Simulation summary

r2SCAN meta-GGA run on half-Heusler TmPtSb, at a temperature of 600 K finished: 50% thermal conductivity accumulation frequency at 100 nm grain size = 66 cm⁻¹, 90% thermal conductivity accumulation frequency at 100 nm grain size = 131 cm⁻¹
r2SCAN+rVV10 run on spinel Er2MgSe4, at a temperature of 300 K finished: 50% thermal conductivity accumulation frequency at 100 nm grain size = 44 cm⁻¹, 90% thermal conductivity accumulation frequency at 100 nm grain size = 118 cm⁻¹
r2SCAN+rVV10 run on ZrP2Se6 (R3), at a temperature of 600 K finished: 50% thermal conductivity accumulation frequency at 100 nm grain size = 35 cm⁻¹, 90% thermal conductivity accumulation frequency at 100 nm grain size = 105 cm⁻¹
r2SCAN meta-GGA run on CaGa4O7 (C2/c), at a temperature of 600 K finished: 50% thermal conductivity accumulation frequency at 100 nm grain size = 71 cm⁻¹, 90% thermal conductivity accumulation frequency at 100 nm grain size = 230 cm⁻¹
r2SCAN+rVV10 run on In2SnTe (I-42d), at a temperature of 300 K finished: 50% thermal conductivity accumulation frequency at 100 nm grain size = 36 cm⁻¹, 90% thermal conductivity accumulation frequency at 100 nm grain size = 86 cm⁻¹
r2SCAN+U run on olivine-type CaMnGeO4, at a temperature of 300 K finished: 50% thermal conductivity accumulation frequency at 100 nm grain size = 74 cm⁻¹, 90% thermal conductivity accumulation frequency at 100 nm grain size = 185 cm⁻¹
r2SCAN+U run on Sr3V(BO3)3 (R-3), at a temperature of 600 K finished: 50% thermal conductivity accumulation frequency at 100 nm grain size = 61 cm⁻¹, 90% thermal conductivity accumulation frequency at 100 nm grain size = 221 cm⁻¹
r2SCAN meta-GGA run on rutile tin dioxide, at a temperature of 300 K finished: 50% thermal conductivity accumulation frequency at 100 nm grain size = 140 cm⁻¹, 90% thermal conductivity accumulation frequency at 100 nm grain size = 274 cm⁻¹
r2SCAN meta-GGA run on Ca2ZnP2 (Cmc21), at a temperature of 600 K finished: 50% thermal conductivity accumulation frequency at 100 nm grain size = 64 cm⁻¹, 90% thermal conductivity accumulation frequency at 100 nm grain size = 197 cm⁻¹
r2SCAN meta-GGA run on Na4OsH6 (R-3c), at a temperature of 300 K finished: 50% thermal conductivity accumulation frequency at 100 nm grain size = 54 cm⁻¹, 90% thermal conductivity accumulation frequency at 100 nm grain size = 123 cm⁻¹
r2SCAN meta-GGA run on Na3GaB4O9 (P21/m), at a temperature of 300 K finished: 50% thermal conductivity accumulation frequency at 100 nm grain size = 66 cm⁻¹, 90% thermal conductivity accumulation frequency at 100 nm grain size = 166 cm⁻¹
r2SCAN meta-GGA run on ErPdSb (F-43m), at 300 K finished: 50% thermal conductivity accumulation frequency at 100 nm grain size = 72 cm⁻¹, 90% thermal conductivity accumulation frequency at 100 nm grain size = 125 cm⁻¹
r2SCAN meta-GGA run on Ca3Zr2SnN6 (C2/m), at a temperature of 600 K finished: 50% thermal conductivity accumulation frequency at 100 nm grain size = 109 cm⁻¹, 90% thermal conductivity accumulation frequency at 100 nm grain size = 302 cm⁻¹
r2SCAN meta-GGA run on terbium aluminum borate (R32), at a temperature of 300 K finished: 50% thermal conductivity accumulation frequency at 100 nm grain size = 138 cm⁻¹, 90% thermal conductivity accumulation frequency at 100 nm grain size = 324 cm⁻¹
r2SCAN+U run on CoCrWO6 (P42nm), at a temperature of 300 K finished: 50% thermal conductivity accumulation frequency at 100 nm grain size = 114 cm⁻¹, 90% thermal conductivity accumulation frequency at 100 nm grain size = 293 cm⁻¹
r2SCAN meta-GGA run on Ba4O3F2 (C2/m), at 300 K finished: 50% thermal conductivity accumulation frequency at 100 nm grain size = 55 cm⁻¹, 90% thermal conductivity accumulation frequency at 100 nm grain size = 191 cm⁻¹